We ran HSE06+D3 on carbon diselenide (Pnma) and found that its crystallographic density D_x is 2.813 g/cm^3, its average nearest-neighbor distance is 1.688 Å, its a-axis length is 9.273 Å, its length of lattice vector b is 7.147 Å, its c is 6.055 Å and its Se-site bond distance averaged over the first neighbor shell is 1.688 Å.